BaSr3S4 (P4/mmm), neutral Sr vacancy (site 2 of 2), 32-atom cell, from the pure elements | optPBE-vdW (remark: doubtful: it includes the strain energy of another functional's geometry) | formation enthalpy: 7.34 eV
ZrPd2O6 (P-31m) | PBEsol | hole effective mass mh* harmonically averaged over directions: 1.374 m₀ | Hill shear modulus: 88.16 GPa | Hill Young's modulus EH: 232.5 GPa | elastic tensor component C11: 348.2 GPa | elastic tensor component C12: 175.8 GPa
Fe5Co (P4/mmm), substitutional Cu on the Co site, substituted fraction x = 1/4 | r2SCAN | average DOS within approximately ±0.4 eV of the Fermi level: 0.572 states/eV per atom | spin polarisation near the Fermi level: -45.35 % | net spin magnetisation per cell: 57.34 Bohr magnetons | highest spin moment of any atom: 2.771 Bohr magnetons
Sc6Te5 (C2/m) | r²SCAN+SOC | enthalpy of formation: -1.08 eV atom⁻¹
Cd2Zn3SSe4 (R3m), neutral Cd vacancy (next to 4 Se), 30-atom cell | r²SCAN+D3(BJ) (remark: doubtful: the moment doesn't fit the electron count, so bands are partly filled on this k-mesh) | computed widest DOS gap near the Fermi level EF: 1.300 eV | computed ε(lowest unoccupied) − ε(highest occupied): 0.000 eV
YPSe4 (P-1), isolated sheet, 1-layer slab | HSE06+D3(BJ) | computed electronic band gap: 2.39 eV
Ta3NbC2N2 (P-6m2) | r2SCAN | average volume per atom: 11.1 Å³ per atom
Fe2Co4SiGe3 (Pmm2) | r2SCAN | total magnetic moment per atom: 0.64 μB per atom
Sc8P3S4 (C2/m), neutral S vacancy (site 3 of 3), 30-atom host supercell, chemical potentials taken from the elemental phases | PBEsol | formation enthalpy: 4.34 eV
CoNi2Cu (I4/mmm) | EAM (force field) | elastic tensor component C44: 112.3 GPa | Poisson's ratio (Voigt–Reuss–Hill average): 0.304 | polycrystalline longitudinal sound velocity: 5.491 km s⁻¹ | vt (polycrystal): 2.912 km s⁻¹ | θD from elastic constants: 433.5 K
Pt2Pd4GeSi2 (P1), substitutional Cu on the Pt site (3-fold site), substituted fraction x = 1/6 | SevenNet-l3i5 (machine-learned potential) | energy of substitution: 0.73 eV
ordered PuSb0.5P0.5 (P4/mmm) | optB88-vdW | total magnetic moment per atom: 2.49 μB per atom
Pd2AuAg2In2(110) surface (C2/m), t_film = 11.3 Å | HSE03 | computed electronic band gap: 0.00 eV
In3GaP4 (P-4m2), neutral P vacancy (next to 2 Ga and 2 In), 32-atom cell, from the pure elements | LDA (remark: doubtful: it includes the strain energy of another functional's geometry) | formation enthalpy: 2.92 eV
Pt3Ni5GeSi3 (Pm), neutral Pt vacancy (14-fold site), 24-atom host supercell | r2SCAN | max. displacement of host atoms: 0.159 Å
Zr8C3N2 (C2/m) | HSE06 | average DOS within approximately ±0.4 eV of the Fermi level: 0.323 states/eV per atom